{"formula": "Al3O3N with an amorphous structure", "case": "reaction Al-N + NH3 → Al-NH2 + H-N of one molecule with one Al-N bond, at one 2.04 Å bond picked for a low transition state, with the attacked Al bonded to 1 O and 3 N, and the leaving N to 4 Al at angles of 107°, 110° and 112° to the bond, with the molecule beside it, before it reacts", "xc": "r2SCAN+rVV10", "remark": "a learned potential made the glass; other bonds change too", "Al(attacked)–N(leaving) distance [angstrom]": 2.09, "interatomic distance from the attacked Al center to the N of the reacting molecule [angstrom]": 3.46, "N(molecule)–H(transferred) distance [angstrom]": 1.02, "distance between the leaving N and the transferred H [angstrom]": 3.49}
{"formula": "diffusion of the pair of substitutional Cl and a vacancy on Si sites in bulk fluorite CoSi2", "xc": "RPBE", "remark": "not checked against measurements", "E_mig [eV]": 1.61}
{"formula": "parallel CdI2-type CaBr2 bilayer, AbC BcA stacking (sites lettered from the bottom, anions in capitals)", "case": "sites lettered from the bottom, anions in capitals", "xc": "rev-vdW-DF2", "remark": "not checked against measurements; sensitive to the choice of valence shells", "stacking energy relative to AbC AbC [meV per unit cell]": -0.54, "d_int (distance between the layers' facing atomic planes) [angstrom]": 3.155}
{"formula": "bare Ta(110)", "case": "O atom (bonded to C, and to 3 Ta of the surface) of intact adsorbed HCOOH, coverage 0.81 per nm²", "xc": "RPBE ΔSCF on r2SCAN+rVV10 geometries", "O 1s core-level binding energy (CLBE, Fermi-level reference, aligned to one measured peak) [eV]": 532.19}
{"formula": "gaseous NbCp(CO)4", "case": "10 Pa in 100 Pa of N2", "xc": "unimolecular rate theory on r2SCAN-D4//PBE0-D3(BJ)", "remark": "the same calculation in ωB97M-V missed its lab check on main-group rates; the fastest channel needs a change of spin, so may be far slower; a ground state's spin is unsure", "log₁₀ k_uni,tot (s⁻¹), upper bound for one-step decomposition at T = 100 °C": -10.5, "log₁₀ k_uni,tot (s⁻¹), upper bound for one-step decomposition at T = 200 °C": -4.2, "log₁₀ k_uni,tot (s⁻¹), upper bound for one-step decomposition at T = 300 °C": -0.1, "log₁₀ k_uni,tot (s⁻¹), upper bound for one-step decomposition at T = 400 °C": 2.7, "lower bound on the temperature at which the total one-step unimolecular decomposition rate reaches 0.01 s⁻¹ [°C]": 250}
{"formula": "V_O + S near the interface of a-HfO2 on a-InGaZn4O7", "case": "0.2 Å into the amorphous HfO2 from interface 1", "xc": "HSE06 hybrid DFT", "remark": "one site in one model; the defect moves or rebonds away from this site; a lower structure may be missing; the passivant doesn't stay bonded at the defect; includes a wider rearrangement of the stack; an unsure charge correction; its depth differs with its charge; not checked against measurements", "passivation energy ΔE_pass relative to solid orthorhombic S8 (negative = exothermic), EF at midgap of amorphous InGaZn4O7 [eV]": -2.36, "H2S passivation energy with H2 as by-product, negative when exothermic, Fermi level mid-gap in amorphous InGaZn4O7 [eV]": -1.94}
{"formula": "α-cristobalite SiO2 (101) with silanol number αOH = 4.9 nm⁻² (single silanols)", "case": "surface O atom (bonded to H and Si, and to Ta of the adsorbate; donating an H bond to O; 0.1 Å below the adsorbate-free surface's top heavy atom) beside the adsorbed product of the step O-TaCl4* + NH3 → O-TaCl3(NH2)* + HCl (earlier: TaCl5 binds at O-H and loses Cl as HCl), coverage 0.61 per nm²", "xc": "r2SCAN on r2SCAN+rVV10 geometries", "remark": "the product may have lower forms", "O Bader charge (ground state) [e]": -1.48, "Bader charge of O with the core hole (hole charge included) [e]": -0.91}
{"formula": "the reaction Al(CH3)2Cl* → Al(CH3)Cl* + CH3* on Al/Rh-terminated RhAl(110) precovered with 11.9 F per nm²", "case": "1.01 nm² cell", "xc": "rev-vdW-DF2", "remark": "this method missed its lab check on clean surfaces' barriers; the layer has a lower arrangement that the search missed; the saddle has no imaginary mode on a rigid slab; the surface itself rearranges; the layer rearranges into a higher form than its reference, and a lower one may exist; may include a further rebuilding of the surface; it binds differently on the clean surface", "coverage-induced shift of the transition-state energy from its clean-surface value, both relative to the gas phase [eV]": -0.05}
{"formula": "gas-phase protolysis Mo(CH2CHCH2)Cp(CO)2 + H2O2 → Mo(OOH)Cp(CO)2 + CH3CHCH2", "xc": "ωB97X-D3(BJ)", "S(TS) − S(separated reactants) at 298 K and 1 bar on the singlet spin surface [J/(mol K)]": -162.3, "ZPE contribution to ΔH‡ relative to the separated reactants on the singlet surface [kJ mol⁻¹]": -10.2}
{"formula": "hafnium nitride", "sg": "Fm-3m", "case": "freestanding 1.13 nm (100) film, 5 atomic layers, 300 K, current along [011]", "xc": "PBEsol + non-self-consistent spin-orbit coupling on rescaled r2SCAN geometries", "remark": "not checked against measurements", "ballistic conductance per unit width at E − EF = -0.2 eV [G₀/nm]": 14.1, "ballistic conductance per unit width at E − EF = -0.1 eV [G₀/nm]": 14.1, "ballistic conductance per unit width at E − EF = +0.1 eV [G₀/nm]": 13.7, "ballistic conductance per unit width at E − EF = +0.2 eV [G₀/nm]": 14.2}
{"formula": "silicon vacancy close to the Si(001)/HfO2 interface", "case": "0.3 Å into the Si from interface 2, the lower (001) face of Si against HfO2, at a site bonded to 2 O + 2 Si", "xc": "HSE06 hybrid DFT", "remark": "one site in one model; one charge is only metastable; includes a wider rearrangement of the stack; not converged with the cell's size; this method missed its lab check", "Et − Ev (-1/-2), a-HfO2 [eV]": 4.17, "thermodynamic transition level (-1/-2), energy below the conduction band minimum of amorphous HfO2 [eV]": 1.38, "thermodynamic charge-state transition energy (-2/-3) from the top of the silicon valence band [eV]": 2.12, "(-2/-3) charge transition level below the CBM of Si [eV]": -1.00, "Et − Ev (-2/-3), a-HfO2 [eV]": 4.99, "thermodynamic transition level (-2/-3), energy below the conduction band minimum of amorphous HfO2 [eV]": 0.56}
{"formula": "gaseous ScCl", "case": "name: scandium monochloride", "xc": "binary-encounter-Bethe (BEB) theory on G0W0 levels//ωB97X-D3(BJ)", "remark": "not checked against measurements; a ground state's spin is unsure; spin-contaminated", "total electron ionization (EI) cross-section maximum [Å²]": 8.80, "peak position of the electron-impact ionization cross section [eV]": 59}
{"formula": "indium phosphide", "sg": "F-43m", "case": "P-core undissociated 60° dislocation with Be on the In site,, Burgers vector 1/2⟨110⟩, line along ⟨110⟩, glide plane (111), core structure: glide set, with a 5/7 ring and a single period, one defect per 16.7 Å of line", "xc": "r2SCAN meta-GGA", "d_min(Be–X) in bulk, X = any neighboring atom, charge state -1 [angstrom]": 2.26, "Löwdin partial charge of Be in the bulk for the -1 charge state [e]": 1.37}
{"formula": "monoclinic hafnium oxide", "case": "W incorporated on the Hf sublattice paired with S incorporated on the O sublattice, charge 0, spin 1, on the O site with 3 Hf at a mean 2.08 Å, about C1 symmetry, nucleus: S with 1 W at 2.28 Å and 2 Hf at 2.39 to 2.53 Å, part of the defect, 2.28 Å from the atom with the most spin", "xc": "HSE06 hybrid DFT", "remark": "the isotropic part lacks core polarization", "³³S principal hyperfine coupling constant of smallest magnitude [MHz]": -3.59, "³³S principal hyperfine coupling constant of intermediate magnitude [MHz]": -4.50, "³³S A-tensor eigenvalue with the largest absolute value [MHz]": -8.40}
{"formula": "InSb (F-43m) at a substitutional Sc doping level of 4.5×10²⁰ cm⁻³ (In-site dopant fraction x = 3.12%)", "case": "periodic array of neutral dopants, at the undoped r2SCAN+rVV10 lattice, no spin-orbit coupling", "xc": "r2SCAN meta-GGA", "remark": "not checked against measurements", "avg. energy of the Sc d level in the CB (vs. VBM) [eV]": 1.43, "E_min − E_VBM for the Sc d level in the conduction band [eV]": 1.23, "top of the Sc d states in the conduction band, measured from the valence band maximum [eV]": 1.85, "fractional occupation of the Sc d level in the conduction band [%]": 0.0, "proportion of the scandium d level in the conduction band residing on scandium [%]": 45}
{"formula": "wurtzite gallium nitride", "sg": "P6_3mc", "case": "K incorporated on the Ga sublattice, charge -1, spin 1/2, about Cs symmetry, nucleus: Ga with 4 N at 1.94 to 1.95 Å, 3.27 Å from the atom with the most spin", "xc": "DD-PBE0 on HSE06 geometries", "nuclear quadrupole coupling constant (NQCC) of gallium-69 [MHz]": 3.54, "spin density integrated over the atom's Voronoi cell [electrons]": -0.002}